Q: What does MS0 give for cubic BaAu4Sn (#216) (remark: doubtful: it includes the strain energy of another functional's geometry)?
A: The enthalpy of formation is -0.4 eV per atom.

Task: estimate the r2SCAN meta-GGA result for Mg3Y4Co2 (P2/m) (+0.75% uniaxial strain along [100]).
Answer: distance from yttrium to the furthest atom in its first coordination sphere 2.898 Å and average transverse strain -0.271 %

Task: estimate the r2SCAN+D3(BJ) result for triclinic C12H8N2Te4 (#2).
Answer: enthalpy of formation 0.2 eV per atom

Task: estimate the r2SCAN meta-GGA result for mitrofanovite Pt3Te4 (at 0.5 GPa).
Answer: DOS near EF (about ±0.2 eV) 0.310 states/eV per atom

Q: What does OFR2 give for orthorhombic LaRu2Si (#63)?
A: The DOS near EF (about ±0.2 eV) is 0.630 states/eV per atom.

Q: What does HISS give for hexagonal BaPt2Ge (#194)?
A: The DOS near EF (about ±0.2 eV) is 0.389 states/eV per atom.

Task: estimate the r2SCAN meta-GGA result for cubic Cu4As6N12O (#217) (at 12 GPa).
Answer: volume per atom 12 Å3/atom

Task: estimate the r2SCAN meta-GGA result for hexagonal LuIn3C3 (#194).
Answer: volume per atom 16 Å3/atom

Q: What does vdW-DF-cx give for monoclinic Sr2MgNbO6 (#12) (-1.5% biaxial strain in the (001) plane)?
A: The DOS near EF (about ±0.2 eV) is 0.661 states/eV per atom.

Q: What does HSE12s give for monoclinic Fe3Pd4 (#12)?
A: The magnetization M is 1.6 Bohr magnetons per atom.

Task: estimate the GFN1-xTB (tight binding) result for orthorhombic C3Si (#51) (+3% biaxial strain in the (001) plane).
Answer: E(ε) − E(0) 23.13 meV per atom and average of the two in-plane principal stresses (tension taken as positive) 14.37 GPa

Task: estimate the r2SCAN+rVV10 result for tetragonal FePt5Zn4 (#123).
Answer: DOS near EF (about ±0.2 eV) 0.324 states/eV per atom, spin polarization P close to the Fermi level -33.78 %, highest spin moment of any atom 3.365 Bohr magnetons and orbital moment of the most magnetic element 0.066 Bohr magnetons

Task: estimate the MACE-MPA-0 (machine-learned potential) result for Co4Au5In (P4/mmm).
Answer: wavenumber of the lowest-lying optical phonon at the Brillouin zone centre (negative if imaginary) 23.31 cm⁻¹

Q: What does r2SCAN meta-GGA give for U2Ni3Al (P63/mmc) (remark: doubtful)?
A: The volume per atom is 15 Å3/atom.

Task: estimate the RS-DDH result for cubic RaCaScSbO6 (#216).
Answer: calculated energy band gap 5.9 eV

Q: What does SevenNet-0 (machine-learned potential) give for tetragonal CaCoSb2 (#129)?
A: The enthalpy of formation is -0.5 eV per atom.